{"formula": "LiMgSb", "sg": "P63mc", "xc": "r2SCAN with spin-orbit coupling", "valley splitting at the valence band maximum (r2SCAN) [meV]": 0.000}
{"formula": "Ba3SnS4", "sg": "R3m", "xc": "r2SCAN with spin-orbit coupling", "valley splitting at the valence band maximum (r2SCAN) [meV]": 0.000}